Calculated properties

1. SnHfO4 (Pnc2): SevenNet-0 (machine-learned potential) ΔHf -2.62 eV/atom
2. C26H28N4O2 (P2_1/c): ωB97X computed band gap 6.86 eV